Computed values

When Al-site Sn (SnAl) (site 1 of 3) in monoclinic GaAl3N2As2 (Pm) (substituted fraction x = 1/12) is calculated with MACE-MPA-0 (machine-learned potential) (remark: doubtful: it relaxed to a cell whose proportions differ from the given one's by over 8%), the substitution energy E_sub is 1.85 eV.

When Sb-site Ge (GeSb) (site 2 of 3) in orthorhombic Ba2Rh3PdSb4 (C222) (substituted fraction x = 1/12) is calculated with r²SCAN+D3(BJ)-ATM (remark: doubtful: it includes the strain energy of another functional's geometry), the substitution energy E_sub is 0.46 eV.

We ran DFT-r2SCAN on C-site Ge (GeC) in cubic Sc4C3 (I-43d) (substituted fraction x = 1/12) and found that its substitution energy E_sub is 1.21 eV.

We ran r²SCAN+SOC on Ge-site As (AsGe) in hexagonal BaRh3Ge2 (P6/mmm) (substituted fraction x = 1/12) (remark: doubtful: it includes the strain energy of another functional's geometry) and found that its substitution energy E_sub is -0.17 eV.

When Cr substituting for Co in Heusler FeCo2Ge (Fm-3m) (1 in 16) is calculated with DFT-PBEsol, the substitution energy E_sub is 0.43 eV.

We ran DFT-r2SCAN on Pt-site Pd (PdPt) (site 2 of 3) in rhombohedral La3Pt4 (R-3) (substituted fraction x = 1/16) and found that its substitution energy E_sub is 0.55 eV.

When vanadium-site Ti (Ti_V) (next to 3 F and 3 O) in orthorhombic V4O3F5 (Imm2) (substituted fraction x = 1/12) is calculated with r²SCAN+D3(BJ), the substitution energy E_sub is -1.47 eV.

We ran DFT-r2SCAN on Na-site Zn (ZnNa) in monoclinic NaYP2O7 (P21) (substituted fraction x = 1/4) (remark: doubtful: it includes the strain energy of another functional's geometry) and found that its substitution energy E_sub is 4.11 eV.